Computed values

Cd_Na in NaZnH₃ (space group #221) (1 in every 8 substituted) was studied in DFT-PBEsol, where its unit-cell parameter a equals 3.645 Å, its average distance from the impurity site to the 12 nearest atoms equals 2.607 Å and its atomic volume change ΔΩ/Ω0 equals 0.798 %.
aluminium(110) surface (film 8.5 angstroms in thickness) was studied in DFT-PBE (remark: doubtful: it includes the strain energy of another functional's geometry), where its surface energy equals 1.04 J m-2. Experimentally, Al (Fm-3m) has a mean surface energy of 1.08 J/m² (solid at melting point).
A neutral Cs-on-Rb antisite in CsRb3H4 (space group Pm-3m) (32-atom cell, from the pure elements) was studied in PBE+D4 (remark: doubtful: it includes the strain energy of another functional's geometry), where its formation energy equals -0.09 eV.
A (100) film of TiSi (about 7 Å thick) was studied in DFT-PBEsol, where its electronic density of states near the Fermi level (within about 0.2 eV) equals 0.695 states/eV per atom.
Within rev-vdW-DF2, tetragonal tungsten silicide(001) surface (film 11.7 angstroms in thickness) is found to have a surface energy of 2.70 J m-2.
Within DFT-PBE, F_O in stishovite (silicon(IV) oxide) (dopant: F, 12.5%) is found to have a unit-cell parameter a of 4.470 Å, a lattice parameter c of 2.771 Å, an average distance from the impurity site to the 3 nearest atoms of 2.040 Å and an atomic volume change ΔΩ/Ω0 of 12.64 %.
Neutral V_Sb (next to 6 Te) in Sb₆STe₈ (space group #2) (30-atom supercell, elemental reference states) was studied in PET-OMat-S+D3(BJ) (machine-learned potential), where its formation energy equals 1.15 eV.
The (110) surface of zinc-blende InP (space group F-43m) (12.5 Å film) was studied in PBE+D3(BJ), where its VBM depth below vacuum equals 5.18 eV. Experiment gives the (110) surface of InP (F-43m) an ionisation energy of 5.69 eV ((110) face, photothreshold).
Within DFT (LDA), the (11-20) surface of CuCrS2 (space group R3m) (3.5 Å film) is found to have a work function φ of 4.97 eV.
Within DFT-PBEsol, ordered W₀.₅Mo₀.₅Si₂ (space group #67) is found to have a unit-cell parameter a of 4.522 Å, a b of 7.820 Å and a lattice parameter c of 9.050 Å.
Within rev-vdW-DF2, ordered Hf₀.₅Zr₀.₅S₁.₅Te₀.₅ (space group #156) is found to have an electronic density of states near the Fermi level (within about 0.4 eV) of 0.211 states/eV per atom.
As_Se in thorium oxide selenide (space group #129) (1 in every 8 substituted) was studied in DFT-r2SCAN, where its unit-cell parameter a equals 4.033 Å, its lattice parameter c equals 7.121 Å, its average distance from the impurity site to the 13 nearest atoms equals 3.260 Å and its atomic volume change ΔΩ/Ω0 equals 0.444 %.
Within AM05, neutral V_In (site 2 of 3) in ordered In₁.₅Ga₀.₅O₃ (space group #146) (40-atom supercell, elemental reference states) (remark: doubtful: it includes the strain energy of another functional's geometry) is found to have a formation energy of 8.46 eV.
nickel disilicide (space group #225) was studied in vdW-DF2, where its electronic density of states near the Fermi level (within about 0.2 eV) equals 0.280 states/eV per atom and its average vF equals 7.060 10⁵ m/s.
Within PET-OMat-S+D3(BJ) (machine-learned potential), ordered BiSbS₁.₅Te₁.₅ (space group #8) is found to have a bulk elastic modulus of 32 GPa.
The (11-20) surface of Cs2TiPCl (space group P-6m2) (4.3 Å film) was studied in DFT-HSE06, where its total magnetic moment per atom equals 0.40 Bohr magnetons per atom.
Within DFT-PBE, B2 HfRu(110) surface (space group #221) (film 6.9 angstroms in thickness) is found to have a work function φ of 4.39 eV.
Within DFT-PBEsol, Y₂In(112̄0) surface (space group #194) (film 5.3 angstroms in thickness) is found to have an electronic density of states near the Fermi level (within about 0.2 eV) of 1.640 states/eV per atom.
Within r2SCAN+rVV10, alpha-NaFeO2-type potassium bismuth disulfide(112̄0) surface (film 10.2 angstroms in thickness) is found to have an electron affinity χ of 3.07 eV.
Within BLYP, a neutral La interstitial in LaPt2Si2 (space group I4/mmm) (25-atom cell) is found to have an electronic density of states near the Fermi level (within about 0.4 eV) of 0.365 states/eV per atom.
Within DFT-r2SCAN, the (0001) surface plane of geikielite (magnesium titanium trioxide) (space group #148) (film 18.5 angstroms in thickness) is found to have a surface energy of 1.21 J m-2.
Within revPBE, B31 nickel monosilicide(100) surface (film 10.4 angstroms in thickness) is found to have an electronic density of states near the Fermi level (within about 0.2 eV) of 0.397 states/eV per atom.
Within DFT-r2SCAN, a neutral Al-on-Pt antisite in fluorite-type PtAl2 (space group Fm-3m) (24-atom cell) is found to have an electronic density of states near the Fermi level (within about 0.4 eV) of 0.349 states/eV per atom.
ordered Sn₀.₅Si₀.₅ (space group #186) was studied in DFT-HSE06, where its calculated band gap Eg equals 0.64 eV.